Calculated properties

LaPdGe2Si [I4mm], (100) surface, 4.4 Å film / DFT (PBEsol) (remark: doubtful) / DOS within ~0.2 eV of E_F 0.506 states/eV per atom